Calculated properties

Within HLE17, IrRbTe2 (space group P-3m1, no. 164) (remark: doubtful) is found to have a hole mass (harmonic mean over directions) of 1.823 m_e.

Within DFT-PBEsol, Al2As3Ga (space group Cmc2_1, no. 36) is found to have a hole mass (harmonic mean over directions) of 0.219 m_e, a shear modulus (Hill average) of 39.47 GPa, a Young's modulus (Hill average) of 99.92 GPa, a Poisson's ratio (Hill average) of 0.266 and a Vickers hardness (empirical estimate) of 5.959 GPa.

AlCl6MgTl (space group P312, no. 149) was studied in r2SCAN+SOC (remark: doubtful), where its hole mass (harmonic mean over directions) equals 0.750 m_e.

Cd3STe3Zn (space group R3m, no. 160) was studied in DFT (LDA) (remark: doubtful: the gap is so narrow that the bands may be inverted), where its hole mass (harmonic mean over directions) equals 0.106 m_e.

Cs2Cd2SnTe4 (space group C2/m) was studied in mTASK, where its hole mass (harmonic mean over directions) equals 0.945 m_e.

Within DFT-r2SCAN, As2BaLi4 (space group R-3m, no. 166) is found to have a hole mass (harmonic mean over directions) of 0.436 m_e.

LuMgNO (space group P4/mmm, no. 123) was studied in r2SCAN+rVV10, where its hole mass (harmonic mean over directions) equals 0.295 m_e.

Within DFT-PBEsol, AgCl6CsSn (space group P312, no. 149) (remark: doubtful) is found to have a hole mass (harmonic mean over directions) of 5.052 m_e.

Within DFT-PBEsol, AlIn2O6Sc (space group R-3, no. 148) is found to have a hole mass (harmonic mean over directions) of 2.090 m_e, a shear modulus (Hill average) of 87.89 GPa, a Young's modulus (Hill average) of 221.9 GPa, an elastic constant C11 of 337.3 GPa and an elastic constant C12 of 134.0 GPa.

Within r2SCAN+D4, AlInO7Si2 (space group C2, no. 5) (remark: doubtful) is found to have a hole mass (harmonic mean over directions) of 2.280 m_e.

Within DFT-r2SCAN, GaAl3P3Sb (space group Amm2) is found to have a hole mass (harmonic mean over directions) of 0.275 m_e and a highest zone-centre vibration of the computed cell of 432.0 cm⁻¹.

CsAgS (space group P-6m2) was studied in DFT-r2SCAN, where its hole mass (harmonic mean over directions) equals 0.411 m_e.

AsBi3Ca2Sr2Zn2 (space group Cm, no. 8) was studied in HISS, where its hole mass (harmonic mean over directions) equals 0.147 m_e and its energy of mixing from SrCaZnAs2 and SrCaZnBi2 in the Cmc21 structure equals 9.463 meV/atom.

Within DFT (LDA), KO2Rh (space group P6_3/mmc, no. 194) is found to have a hole mass (harmonic mean over directions) of 5.910 m_e.

Within DFT-r2SCAN, KLi2O3PS (space group Cm, no. 8) (remark: doubtful) is found to have a hole mass (harmonic mean over directions) of 2.959 m_e.

TiRhAs (space group F-43m) was studied in SCAN, where its hole mass (harmonic mean over directions) equals 0.542 m_e.